| crystal | symmetry | functional | bulk modulus [GPa] |
|---|---|---|---|
| monoclinic Ba2Bi2O5 | P21/c | r²SCAN | 48 |
| orthorhombic ScCoAl | Cmcm | r²SCAN | 112 |
| monoclinic MgAlSiN3 | Cc | r²SCAN | 191 |
| cubic Ni3In7 | Im-3m | r²SCAN | 88 |